gaseous CrO2I2, name: diiododioxochromium; binary-encounter-Bethe (BEB) theory on Hartree-Fock orbitals with an ωB97M-V threshold (remark: not checked against measurements; its ionization threshold is unsure; Hartree-Fock's electronic state may differ from DFT's); total electron-impact ionization cross section at 10 eV 0.0779 Å²; total electron-impact ionization cross section at 12 eV 0.817 Å²; total electron-impact ionization cross section at 15 eV 2.86 Å²; total electron-impact ionization cross section at 20 eV 6.22 Å²; total electron-impact ionization cross section at 30 eV 10.6 Å²; total electron-impact ionization cross section at 50 eV 13.8 Å²
AlN(0001), with NH2 on three in four of the top Al atoms and NH3 on the rest, MoF6 adsorbed, 1.00 nm² cell; r2SCAN+rVV10 (remark: includes a surface proton's move; the polar slab has an unscreened field); change in the cell's dipole moment on adsorption (positive if its positive end points outward) -1.80 e Å; zero-point correction to the adsorption energy 0.14 eV; harmonic entropy of adsorption (250 °C, 1 bar) -217 J/(mol K)